DFT results

r2SCAN with spin–orbit coupling gives HgCdTe2 [R3m] (remark: The undoped crystal's own electrons and holes change the coefficient by 10 μV/K or more up to 10¹⁹ per cm³ at 300 K, up to 10¹⁹ at 600 K and up to 10²⁰ at 900 K, and the second set's often at heavier doping and lower temperature too. Those values, of which some even have their sign reversed, hang on the gap, and on giving electrons and holes the same relaxation time. r2SCAN can close a real gap. HSE06 gives these bands a gap of 0.32 eV) a undoped conductivity over relaxation time (300 K) of 0.39 ×10¹⁸ per Ω m s, a undoped conductivity over relaxation time (600 K) of 1.0 ×10¹⁸ per Ω m s and a undoped conductivity over relaxation time (900 K) of 1.9 ×10¹⁸ per Ω m s.